Computed values

DFT-r2SCAN gives In-doped wurtzite GaN with In on 33.3% of cation sites ((0001)-oriented film at +1% biaxial strain, single Ga32In16N48 special quasirandom structure) (remark: not checked against measurements) a static relative permittivity εr normal to c at constant strain of 11.12 and a κ33 (static, fixed strain) of 12.15.

DFT-PBEsol predicts that polar orthorhombic Hf0.5Zr0.5O2 (space group 29) with cation-site La at 6.25% and compensating O vacancies on 1.56% of the O sublattice ((001)-oriented film at 0% biaxial strain, single Hf15Zr15La2O63 special quasirandom structure) (remark: not checked against measurements) has an orientationally averaged static dielectric constant, clamped cell of 25.2, a film k value (static, out-of-plane, fixed strain) of 26.5, an average ion-clamped dielectric constant ε∞ of 5.29, an ε11^S (static, a = long axis) of 22.2, an εb at fixed strain (static) of 26.8 and a κ along the polar axis c (static, fixed strain) of 26.5.